{"compound": "cubic intermetallic Sc2Ir", "space_group": "Fd-3m, cubic", "method": "r2SCAN", "average Bader volume of Sc [Å3]": 12.6, "average Bader volume of Ir [Å3]": 30.8}
{"compound": "Ca2YAu6", "space_group": "C2/m", "method": "r2SCAN", "average Bader volume of Ca [Å3]": 12.5, "average Bader volume of Y [Å3]": 14.4, "average Bader volume of Au [Å3]": 25.2}